DFT results

formula  symmetry  case  functional  theoretical band gap [eV]
In2AlTeSe2  Cm  -3% biaxial strain in the (001) plane  vdW-DF3-opt1  1.3
MnMo7  P4/mmm  +1.6% biaxial strain in the (100) plane  PBEsol+DMFT  0.0